Computed values

amorphous Ga2O3, O atom (bonded to 3 Ga; 2.79 Å from the defect) at an O vacancy holding one H (charge -1; as H on metal; the missing O was bonded to 3 Ga; nearest metals Ga at 1.4 Å, Ga at 1.7 Å, Ga at 2.1 Å, Ga at 3.1 Å and Ga at 3.5 Å) / DFT (r2SCAN) (remark: not checked against measurements; a learned potential made the glass; metals trap two of the electrons; without the cell's charged background, about 0.2 eV higher per unit of positive charge; with the core hole its sign may differ) / initial-state O 1s core-level binding energy shift relative to the O average in the defect-free film: 0.05 eV / ΔEB(O 1s, initial state) with respect to the same site in the defect-free cell: -0.28 eV
beta-silicon nitride, Hf_{Si}–P_{Si} center, charge +1, atom: N with 1 P at 1.60 Å, 1 Si at 1.73 Å and 1 Hf at 2.04 Å, 1.6 Å from the defect / r2SCAN ΔSCF (remark: such values missed their lab check) / N 1s XPS chemical shift vs. the equivalent site in the defect-free crystal: 0.69 eV / N 1s core-level binding energy shift relative to the average over N sites in the perfect crystal: 0.38 eV / N 1s initial-state CLS vs. the equivalent site in defect-free bulk: 0.82 eV / final-state contribution to the N 1s core-level shift relative to the same site in the perfect crystal: -0.13 eV
reaction Zr(CH3)2(Cp)* → Zr(CH3)2* + (Cp)* on Si-terminated ZrSi2(021) (axes c < a < b) / harmonic transition-state theory on optB88-vdW//rev-vdW-DF2 (remark: the same calculation in rev-vdW-DF2 missed its lab check on barriers; only an estimate, as no saddle converged) / log₁₀ of the forward rate constant kf (s⁻¹) at 200 °C: -7.4 / log₁₀ of the forward rate constant kf (s⁻¹) at 300 °C: -3.8 / log₁₀ of the forward rate constant kf (s⁻¹) at 400 °C: -1.3 / base-10 logarithm of the per-site reverse rate constant in s⁻¹ at 300 °C and unit coverages: 2.1
amorphous Ga-Zn oxide (Ga:Zn = 1:5), O atom (bonded to 1 Ga and 3 Zn; 2.82 Å from the defect) at interstitial H (charge -1; as H on metal; nearest metals Zn at 1.6 Å, Zn at 1.7 Å, Zn at 2.7 Å, Zn at 2.9 Å and Zn at 3.0 Å) / DFT (r2SCAN) (remark: such values missed their lab check; a learned potential made the glass; usually not the lowest form at this charge; includes a lasting rearrangement of the glass) / ¹⁷O NMR quadrupolar coupling parameter C_Q: -2.75 MHz / quadrupolar asymmetry parameter ηQ: 0.82
C (Fd-3m), Mg on C's site next to interstitial H, in its lowest form at each charge / DD-r2SCAN (remark: the spin is unsure) / relaxation volume in charge state +1 with the Fermi level at the valence band maximum: 13.0 Å3 / ΔV_rel (q = +1, EF = EC): 13.9 Å3 / ∂E^f/∂ε_biax, (001) plane, tensile ε > 0, q = +1, EF = VBM: -681 meV/% / minimum ∂E_form/∂ε over orientations, uniaxial tension along [110] with lateral relaxation, charge state +1, Fermi level at Ev: -365 meV/% / maximum strain derivative of the defect formation energy over orientations, uniaxial tension along [110], charge state +1, Fermi level at the VBM: -309 meV/%
RhO(CH2CHCHCH2)* fragmentation step giving RhO* + CH2CHCHCH2* on an Rh(100) slab / harmonic transition-state theory on r2SCAN+rVV10//rev-vdW-DF2 (remark: the same calculation in rev-vdW-DF2 missed its lab check on barriers) / log₁₀ of the forward rate constant kf (s⁻¹) at 200 °C: 8.7 / log₁₀ of the forward rate constant kf (s⁻¹) at 300 °C: 9.4 / log₁₀ of the forward rate constant kf (s⁻¹) at 400 °C: 9.9 / base-10 logarithm of the per-site reverse rate constant in s⁻¹ at 300 °C and unit coverages: 9.1
Br/Pd(111) with 5.1 Br atoms nm⁻² adsorbed on the originally clean surface, reaction HBr(g) → Br(surface) + 1/2 H2(g), 0.79 nm² surface cell / rev-vdW-DF2//r2SCAN+rVV10 (remark: r2SCAN+rVV10 missed its lab check; its electronic state is in doubt; r2SCAN+rVV10's magnetism here may be an artefact) / average ΔE of reaction over the coverage range from zero to the present coverage: -1.36 eV
amorphous phase of In-Ga-Zn-O with 3:1:1 cation stoichiometry, H atom (neighbours Zn at 1.70 Å (which has 4 O), In at 1.85 Å (5 O); nearest O at 2.36 and 2.43 Å) at an O vacancy with one H 2.9 Å away (charge -1; as H on metal; the missing O was bonded to 2 In, 1 Ga and 1 Zn; the metals nearest to the vacant site are In at 1.4 Å, Ga at 1.7 Å, In at 2.5 Å, Zn at 2.5 Å and In at 3.6 Å) / LAK on r2SCAN geometries (remark: such values missed their lab check, which had only other elements; a learned potential made the glass; metals trap two of the electrons, and in HSE06 such forms are almost never as stable as charge +1) / nuclear quadrupole coupling constant C_Q of ²H: 0.083 MHz / quadrupolar asymmetry parameter ηQ: 0.02
atomic Cl adsorbed on Ni-terminated δ-Ni2Si(100) (axes b < a < c) precovered with 22.9 Ni per nm², surface cell area 1.05 nm² / rev-vdW-DF2 (remark: this method missed its lab check on clean surfaces) / energy of adsorption (negative = exothermic): -3.81 eV / E_ads − E_ads(clean surface), positive if weaker: -0.25 eV
HfO2 (Pca21), C on O's site next to Si on Hf's site, charge -1, spin 1/2, on the O site with 4 Hf at a mean 2.18 Å, about C1 symmetry, nucleus: Hf with 6 O at 2.04 to 2.25 Å and 1 C at 2.32 Å, 2.32 Å from the atom with the most spin / hybrid DFT (HSE06) (remark: this charge is never the stable one; the electron may be partly the host's own; the isotropic part lacks core polarization) / smallest-magnitude principal value of the ¹⁷⁷Hf hyperfine tensor: 31.2 MHz / ¹⁷⁷Hf HFC principal value Aii (second largest in magnitude): 33.9 MHz / ¹⁷⁷Hf principal hyperfine coupling constant (largest in magnitude): 49.5 MHz
the sublimation Fe2(C9H20N3)2(hmds)2(s) → Fe2(C9H20N3)2(hmds)2(g) (C9H20N3 has SMILES CCN(CC)C(=[N-])N(CC)CC), molecular crystal, space group P-1, 2 formula units per primitive cell / rev-vdW-DF2 (remark: this method missed its lab check on differences between like compounds; the crystal's bond lengths may be wrong, to judge by measurements; this functional's sublimation energies depend on the pseudopotentials) / electronic sublimation energy (no vibrational corrections): 191.8 kJ mol⁻¹ / sublimation enthalpy at 298 K from the static energy with a −2RT correction: 186.8 kJ mol⁻¹ / crystal dissociation energy into unrelaxed monomers: 199.5 kJ mol⁻¹ / monomer relaxation energy E(optimized) − E(crystal geometry): -7.7 kJ mol⁻¹
Ba-doped antipolar orthorhombic Pbca HfO2 with 6.25% Ba on the cation sites and 3.12% charge-compensating O vacancies on the O sites, on a (111) polar-phase template at 0% epitaxial strain, in its own energetically favored orientation, one Hf30Ba2O62 quasirandom configuration / DFT (LDA) (remark: not checked against measurements) / energy referenced to the polar Pca21 film: -25.1 meV per formula unit
clean (010) face of orthorhombic NiSi (Pnma, shortest axis b), surface Si atom (bonded to 4 Ni and Si, and to O of the adsorbate; level with the adsorbate-free surface's top heavy atom) beside intact adsorbed tBuOH, areal coverage of 0.89 per square nanometer / PBEsol ΔSCF on r2SCAN+rVV10 geometries (remark: its lab check passed, but had no case like this; the thin slab distorts; the surface is metastable, as it has a lower form) / Si 2p3/2 core-level binding energy (CLBE, Fermi-level reference, aligned to one measured peak): 100.20 eV / EB(Si 2p3/2) − EB(substrate Si 2p3/2): 0.44 eV
adsorbate-free Al(111) surface, ordered monolayer of the thiol C12H26S (R-SH → RS* + ½ H2, R = dodecyl), 2-molecule cell, 4.15 molecules/nm² / rev-vdW-DF2 (remark: not checked against measurements; a thicker slab binds a little more weakly) / energy change per molecule on reaction of the gas with the uncoated surface (negative if energy is released): -2.17 eV / areal reaction energy ΔE/A (uncoated surface and gas as reference, ΔE < 0 favorable): -9.0 eV/nm²
gas-phase abstraction Cu(P(CH3)3)(acac) + OH → Cu(CH3C(O)CHC(CH2)O)(P(CH3)3) + H2O, acac: acetylacetonate / ωB97X-D3(BJ) / length of the reacting C–H bond in the first reactant: 1.10 Å / C–H Mayer bond order in the first reactant (reacting bond): 0.96 / Cu partial charge in the first reactant (Hirshfeld scheme): 0.29 e / q_Hirshfeld(C) at the reaction site in the first reactant: -0.12 e
tetragonal TiTaN2 (I4_1/amd, tetragonal), vacancy-assisted Bi migration, ordered alloy, substitutional on the N site, paired with a N vacancy / DFT (r2SCAN) / net atomic charge of Bi from Bader analysis, lowest-energy state: -0.87 e / Bi magnetic moment in the lowest-energy configuration: 0 μ_B / relaxation volume Ω_rel of the lowest-energy state: 22.2 Å3 / d_min(Bi-Ti) in the lowest-energy configuration: 2.46 Å / d_min(Bi-Ta) in the lowest-energy configuration: 2.58 Å / d_min(Bi-N) in the lowest-energy configuration: 2.97 Å